| Compound | System | Functional | Remark | Theoretical mean energy of the P p level in the gap above the valence band edge [eV] | Theoretical onset of the P p impurity band in the band gap, measured from the valence band top [eV] | Theoretical E_top(P p gap level) − E_VBM [eV] | Occupation of the in-gap P p state [%] | P-projected weight of the P p-derived gap state [%] |
|---|---|---|---|---|---|---|---|---|
| R3m InGaZnO4 with 11.1% of the Zn atoms replaced by P (1.4×10²¹ cm⁻³) | ordered uncharged dopants of point symmetry m, crystal with separate gallium and zinc layers, r2SCAN-optimized lattice of the undoped material, spin-orbit effects ignored | HSE06 on r2SCAN geometries | not checked against measurements; the host is distorted throughout the cell; another form is close in energy, and other methods may prefer it; the valence band edge is ill-defined | 1.61 | 1.59 | 1.64 | 100 | 34 |